Simulation summary

1. Sc2Ti4C3 [C2/m]: HSE volume per atom 14.3 Å³/atom
2. Cd3MgSeTe3 [R3m]: CAM-B3LYP volume per atom 33.2 Å³/atom
3. Mo9Ti2Ta [Immm]: r²SCAN volume per atom 15.8 Å³/atom
4. AlSc2Bi2N5 [R3m]: GGA-PBEsol volume per atom 12.6 Å³/atom